DFT results

- MgCdZn2O4 [P-42m], neutral Zn-on-Mg antisite, 32-atom cell: r²SCAN mean outward shift of the defect site's first shell of neighbours 0.009 Å, largest shift of a host atom 0.015 Å
- HgCd2Se3 [R3], point defect V_Cd (q = 0) (site 2 of 2), 24 atoms/cell: r²SCAN mean outward shift of the defect site's first shell of neighbours -0.146 Å, largest shift of a host atom 0.166 Å
- Ni5FeP [P4/mmm], point defect V_Ni (q = 0) (11-fold site), 28 atoms/cell: GGA-PBEsol mean outward shift of the defect site's first shell of neighbours -0.024 Å, largest shift of a host atom 0.050 Å
- LaAu4Sb [F-43m], neutral La vacancy, 24-atom cell: r²SCAN mean outward shift of the defect site's first shell of neighbours -0.113 Å, largest shift of a host atom 0.369 Å
- Pb6Se5Te [C2/m], point defect V_Se (q = 0) (site 1 of 3), 36 atoms/cell: r²SCAN mean outward shift of the defect site's first shell of neighbours -0.020 Å, largest shift of a host atom 0.075 Å
- Zn6S2Se3Te [Cm], point defect V_S (q = 0) (site 1 of 2), 36 atoms/cell: r²SCAN mean outward shift of the defect site's first shell of neighbours -0.191 Å, largest shift of a host atom 0.670 Å
- PbCuAsS3 [Pmn2_1], point defect V_As (q = 0) (site 2 of 2), 24 atoms/cell: r²SCAN mean outward shift of the defect site's first shell of neighbours 0.187 Å, largest shift of a host atom 0.560 Å
- InAg2Sr5 [Fmmm], point defect V_In (q = 0), 32 atoms/cell: r²SCAN mean outward shift of the defect site's first shell of neighbours 0.062 Å, largest shift of a host atom 0.209 Å
- TiNbWN3 [P3m1], neutral Nb-on-W antisite, 24-atom cell: r²SCAN mean outward shift of the defect site's first shell of neighbours 0.024 Å, largest shift of a host atom 0.025 Å
- Se [P2_12_12_1], point defect V_Se (q = 0) (site 4 of 4), 32 atoms/cell: r²SCAN+D3(BJ) mean outward shift of the defect site's first shell of neighbours -0.357 Å, largest shift of a host atom 1.014 Å
- Al2CoTi2 [I4mm], point defect Ti_Co (q = 0), 25 atoms/cell: r²SCAN mean outward shift of the defect site's first shell of neighbours 0.077 Å, largest shift of a host atom 0.147 Å
- SrPd2Zn [C2/m], neutral Pd-on-Sr antisite (20-fold site), 36-atom cell: r²SCAN mean outward shift of the defect site's first shell of neighbours -0.089 Å, largest shift of a host atom 0.403 Å
- Fe12PtPd3 [Im-3m], neutral Fe vacancy, 32-atom cell: GGA-PBEsol mean outward shift of the defect site's first shell of neighbours -0.041 Å, largest shift of a host atom 0.058 Å
- Ti2MgCaO6 [R3], point defect V_Ca (q = 0), 40 atoms/cell: HSE mean outward shift of the defect site's first shell of neighbours 0.133 Å, largest shift of a host atom 0.369 Å
- Al3Ga2 [R-3m], point defect V_Al (q = 0) (next to 6 Al and 6 Ga), 65 atoms/cell: GGA-PBEsol mean outward shift of the defect site's first shell of neighbours -0.068 Å, largest shift of a host atom 0.110 Å
- Ge5C [P-3m1], point defect V_C (q = 0), 36 atoms/cell: r²SCAN mean outward shift of the defect site's first shell of neighbours -1.302 Å, largest shift of a host atom 1.302 Å
- IrTi2O5 [C2/m], point defect V_Ti (q = 0) (site 2 of 2), 48 atoms/cell: r²SCAN mean outward shift of the defect site's first shell of neighbours 0.193 Å, largest shift of a host atom 0.313 Å
- Pd12In3Sn [P4/mmm], neutral Pd vacancy (site 5 of 5), 32-atom cell: r²SCAN mean outward shift of the defect site's first shell of neighbours -0.039 Å, largest shift of a host atom 0.143 Å
- MoW2Ta2N5 [P-6m2], point defect V_N (q = 0) (next to 3 Mo and 3 W), 40 atoms/cell: r²SCAN mean outward shift of the defect site's first shell of neighbours -0.039 Å, largest shift of a host atom 0.138 Å
- ScRhCu4 [F-43m], neutral Sc-on-Rh antisite, 24-atom cell: r²SCAN mean outward shift of the defect site's first shell of neighbours 0.031 Å, largest shift of a host atom 0.148 Å
- Pt2S3Se [P3m1], point defect Se_S (q = 0) (site 3 of 6), 36 atoms/cell: r²SCAN+D3(BJ) mean outward shift of the defect site's first shell of neighbours 0.044 Å, largest shift of a host atom 0.061 Å
- Al8PAs5Sb2 [Pm], point defect As_Al (q = 0) (site 2 of 8), 48 atoms/cell: r²SCAN mean outward shift of the defect site's first shell of neighbours 0.147 Å, largest shift of a host atom 0.230 Å
- TlYNa2Br6 [R3], point defect V_Y (q = 0), 40 atoms/cell: r²SCAN (remark: doubtful: the result may have an error that comes from the set-up or the analysis) mean outward shift of the defect site's first shell of neighbours -0.024 Å
- In5NP2As2 [Cm], point defect V_In (q = 0) (site 3 of 5), 30 atoms/cell: r²SCAN mean outward shift of the defect site's first shell of neighbours -0.734 Å, largest shift of a host atom 2.295 Å